aqueous oxidation of the Si-C bond in SiF3-CH2SiH3, a cluster model of SiC or SiCO, by H2O2 with F⁻, 3 extra explicit H2O, preassociated etchant at 1 mol/L, multistep oxidation by PBE0-D3(BJ)/SMD//B3LYP-D4 (remark: this method missed its lab check) → ΔG of the reactant complex vs. separated reactants (25 °C) 29.7 kJ/mol, ΔG(INT1, adduct) at 25 °C relative to separated reactants -14.4 kJ/mol, Gibbs free energy change from the separated reactants to the second intermediate, an adduct, at 25 °C 54.9 kJ/mol, Gibbs energy of the third transition state relative to the separated reactants (C-O forms, Si-C breaks and O-O breaks, 25 °C) 93.3 kJ/mol, ΔGPC relative to isolated reactants (T = 25 °C) -308.6 kJ/mol
hydrolytic cleavage of the Si–O bond in aqueous Si(OH)3-OH, associative route in pure H₂O, 2 explicit waters in addition to the reactants by ωB97M-V/C-PCM//B3LYP-D4 (remark: this method missed its lab check) → ΔG of the reactant complex vs. separated reactants (25 °C) 10.8 kJ/mol, Gibbs free energy of the intermediate (adduct) relative to the separated reactants at 25 °C 105.4 kJ/mol, ΔGPC relative to isolated reactants (T = 25 °C) 10.8 kJ/mol